{"formula": "Rh12Zr4P", "sg": "Im-3m", "xc": "r²SCAN", "interband imaginary permittivity ε″ at 3 eV": 28, "interband imaginary permittivity ε″ at 5 eV": 9.3}